First-principles data

Calculations on the reaction Ta-N + NH3 → Ta-NH2 + H-N of one molecule with one Ta-N bond in vitreous Ta3N5 (transition state at a representative Ta–N bond (2.06 Å), attacked Ta environment 5 N, leaving N environment 4 Ta at 100°, 112° and 134° to the bond) with r2SCAN+rVV10 (remark: a learned potential made the glass; other bonds change too; the attacked bond doesn't fully break) yield an atoms-in-molecules (AIM) charge on the Ta undergoing attack of 2.61 e, a Bader charge on the leaving N atom of -1.63 e, a Bader charge of the nitrogen from the molecule of -1.42 e and a Bader charge of the transferred hydrogen of 0.46 e.